We ran r2SCAN+rVV10 on Ti-doped monoclinic HfO2 (P21/c) with 6.25% of cation sites substituted (clamped to the polar phase's (111) plane at +1% biaxial strain, in its own lowest orientation, one quasi-random Hf30Ti2O64 cell) (remark: not checked against measurements; the monoclinic phase is strongly distorted) and found that its computed E_gap (counting any defect levels) is 3.7 eV. When a carbon interstitial in Al5W (#182) is calculated with r2SCAN (remark: not checked against measurements), the formation energy above that of the most favorable C site, at the Al-rich extreme where the formation energy of a native defect falls to zero is 0.00 eV, the formation energy above that of the most favorable C site, at the W-rich extreme where the formation energy of a native defect falls to zero is 0.00 eV and the defect formation energy relative to the lowest-energy C site, with chemical potentials halfway between their extremes is 0.00 eV. When the reaction RuO4 → RuO3* + O* at a full inhibitor layer of trimethoxy(propyl)silane (bound by Si(nPr)(OMe)3 → SiC5H13O2* + CH3O*; 1.7 per nm²), less one molecule per cell, on clean TiN(100) surface (1.78 nm² cell, gas at 10 Pa) is calculated with transition-state theory on r2SCAN+rVV10 (remark: not checked against measurements; from a constrained structure, not a true saddle; other bonds change too; with estimated vibrations), the log10(k_−1/s⁻¹) for the reverse step at 250 °C is 5.7. When a surface Zn atom (bonded to 4 O; 1.2 Å below the adsorbate-free surface's top heavy atom; one of 4 alike) beside reacted SiMe3Cl (split into C3H9Si (on O) and Cl (on Zn)) on hydroxylated (0001) surface of wurtzite ZnO with 5.6 bridging OH groups per nm² (coverage 0.92 per nm²) is calculated with PBEsol ΔSCF on r2SCAN+rVV10 geometries (remark: its lab check passed, but had no case like this; the slab has an unscreened polarization field; the slab's own field lowers the top's lines by roughly 0.2 eV against the substrate's; its calibration, in a metal, may not carry over; other products may be lower), the Zn 2p3/2 core-level binding energy (CLBE, from the surface's pre-adsorption vacuum level, aligned to one measured peak) is 1024.42 eV. We ran r2SCAN-D4//PBE0-D3(BJ) on the gas-phase reaction TiCl3(NEtMe) → TiCl3(NHMe) + C2H4 (remark: not checked against measurements) and found that its enthalpy of activation, ΔH‡, at T = 298 K for one step is 275.8 kJ mol⁻¹. We ran r2SCAN ΔSCF on r2SCAN+rVV10 geometries on a Ti atom (bonded to 3 N and 5 C) of gaseous (cyclopentadienyl)tris(dimethylamido)titanium (TiCp(NMe2)3) (isolated molecule) (remark: its calibration, in a metal, may not carry over; less sure for a transition metal in a compound) and found that its Ti 2p3/2 BE (vs. E_vac, one-point calibration to experiment) is 460.72 eV. When the gas-phase dissociative ionization e⁻ + ZnMe(NCO) → Zn(NCO)⁺ + CH3 + 2 e⁻ is calculated with ωB97M-V//ωB97X-D3(BJ) (remark: not checked against measurements), the thermochemical threshold Eth(0 K) is 12.23 eV. We ran r2SCAN ΔSCF on an O atom (neighbours Ga at 1.87 Å (which has 3 O), Ga at 1.95 Å (5 O), In at 2.12 Å (5 O); 2.69 Å from the defect) at interstitial H (charge -1; as H on metal; nearest metals Ga at 1.5 Å, In at 3.0 Å, In at 3.0 Å, Ga at 3.1 Å and Ga at 3.2 Å) in amorphous In-Ga oxide (In:Ga = 1:2) (remark: not checked against measurements; a learned potential made the glass; usually not the lowest form at this charge; without the cell's charged background, about 0.2 eV higher per unit of positive charge) and found that its O 1s core-level binding energy shift relative to the O average in the defect-free film is -0.01 eV. When cyclo[CH(SiCl3)CHCHCHCH] adsorbed on Si-terminated TaSi2(10-12) is calculated with rev-vdW-DF2 (remark: this method missed its lab check on binding energies), the harmonic-oscillator adsorption free energy at 10 Pa, 200 °C is 0.21 eV, the harmonic-oscillator adsorption free energy at 10 Pa, 300 °C is 0.52 eV and the harmonic-oscillator adsorption free energy at 10 Pa, 400 °C is 0.83 eV. We ran HSE06-D3(BJ)//r2SCAN+rVV10 on the etch step (*Ge)2SiH2 → the surface without it + SiH2(g) (SiH2 leaving; once the site has reacted with 1 H2) on Si0.5Ge0.5(100)-(2×1), with one H on each dimer atom (at the Si that starts bonded to H at 1.49, H at 1.49, Ge at 2.38 and Ge at 2.38 Å, whose 2.38 Å bond breaks, 1.22 nm² cell) (remark: r2SCAN+rVV10 missed its lab check on desorption; one random arrangement of the alloy) and found that its ΔE for the reaction giving separated products is 4.54 eV. We ran binary-encounter-Bethe (BEB) theory on Hartree-Fock orbitals with an ωB97M-V threshold on gaseous Cr(PF3)3 (name: tris(trifluorophosphine)chromium) (remark: not checked against measurements; Hartree-Fock's electronic state may differ from DFT's; a ground state's spin is unsure) and found that its maximum total electron-impact ionization cross section is 18.1 Å² and its electron impact energy at maximum σ_ion is 112 eV. We ran r2SCAN-D4/SMD//B3LYP-D4 with no outer waters on the solution equilibrium [Ru(H2O)6]^3+ + C2H4NO2^- <=> [Ru(C2H4NO2)(H2O)4]^2+ + 2 H2O with water as the solvent (ligand, in any protonation state: acetohydroxamate) (remark: the same calculation in ωB97M-V/SMD missed its lab check; the method's mean absolute error on like measurements is 8.8 log units) and found that its log10 of the association constant at 25 °C is 35.7.